Simulation summary

Crystal; Space group; Case; Method; Remark; Result
Co2NiAl3; P4/mmm, #123; (1 0 1)-oriented surface, 10.7 Å film; MACE-MPA-0 (machine-learned potential); -; surface energy σ 2.49 J/m²
Na2CdSTe; P3m1, #156; -; MS-PBEl; doubtful: it includes the strain energy of another functional's geometry; formation energy per atom -0.87 eV atom⁻¹
LaGaBi2; P6/mmm, #191; tellurium-for-bismuth substitution (next to 4 Bi and 4 La), 1 in 24; r2SCAN+SOC; doubtful: it includes the strain energy of another functional's geometry; substitutional energy -0.77 eV
CoI2O6; P21; (100) surface, 10.8 Å film; r²SCAN; -; surface energy σ 0.61 J/m²
LaYPdCu; F-43m, #216; (1 1 0)-oriented surface, 10.0 Å film; GGA-PBEsol; -; surface energy σ 0.88 J/m²
La5B2N4O2; P-1; F substituting for O, 1 in 4; SevenNet-0 (machine-learned potential); -; substitutional energy 0.25 eV
Ti2NbPd8; C2/m, #12; (1 0 0)-oriented surface, 13.2 Å film; mBEEF; doubtful: it includes the strain energy of another functional's geometry; surface energy σ 1.98 J/m²
Mg3HgS4; Pmn2_1, #31; gallium-for-magnesium substitution (site 2 of 2), 1 in 12; HSE; -; "computed largest energy gap near the Fermi level 2.925 eV; computed ε(lowest unoccupied) − ε(highest occupied) 0.000 eV"
Sc2InN; P6_3/mmc, #194; -; r²SCAN; -; atomic volume 17.1 Å3/atom
Ga3AlN3As; Cm, #8; silicon-for-gallium substitution (next to 4 N), 8.33% Si; v2-sregTM; -; N(E) within ~0.4 eV of EF 0.092 states/eV per atom
TiSe; Pnma; -; TASK; -; N(E) within ~0.4 eV of EF 0.516 states/eV per atom
TiSiO4; P2_1/c, #14; (0 0 1)-oriented surface, 9.5 Å film; HSE; -; "nearest-neighbor distance averaged over all atoms 1.754 Å; distance between the top and bottom atomic planes of the slab 8.443 Å; shortest nearest-neighbor distance 1.673 Å"
HgGeS; -; (11-20)-oriented film, about 9 Å thick; r²SCAN; -; electron affinity (EA) 4.30 eV
Pt6CuIn; P4/mmm, #123; -; DFT-LDA; doubtful: the average over energy may be far from the value at the Fermi level itself, and can even change the other way; N(E) within ~0.4 eV of EF 0.843 states/eV per atom
Au6Ag2In; C2/m, #12; (0 0 1)-oriented surface, 8.2 Å film; HSE; doubtful: it includes the strain energy of another functional's geometry; surface energy σ 1.07 J/m²
Li2TlMnBr6; P-1; (100) surface, 15.6 Å film; HSE; doubtful: the cells may differ in a second way, such as a distortion that only some of them made, so their differences needn't come from the stated change; computed band gap Eg 1.00 eV
MnRhNiGa; F-43m, #216; (1 1 0)-oriented surface, 4.2 Å film; PBEsol+SOC; doubtful: it includes the strain energy of another functional's geometry; surface energy σ 1.87 J/m²
RuSnSe; -; (010)-oriented film, about 9 Å thick (on the ordered crystal's own axes); r²SCAN; -; work function 4.53 eV
HfZr3Au2; P4mm, #99; -; r²SCAN; -; computed band gap Eg 0.00 eV
Ti4MoCo3; P4/mmm; (110) surface, 4.3 Å film; r2SCAN+rVV10; -; surface energy σ 2.40 J/m²
InGaAsSb; P4mm, #99; selenium-for-arsenic substitution, 1 in 8; BEEF-vdW; -; N(E) within ~0.4 eV of EF 0.409 states/eV per atom
Y2TeSe; P4mm, #99; (1 1 0)-oriented surface, 14.5 Å film; r²SCAN; -; work function 2.89 eV
In3Al2Sb5; Imm2, #44; (1 0 0)-oriented surface, 9.0 Å film; DFT-LDA; -; electron affinity (EA) 4.10 eV
CoAu5; P4/mmm, #123; (1 0 1)-oriented surface, 11.1 Å film; SevenNet-l3i5 (machine-learned potential); -; surface energy σ 0.88 J/m²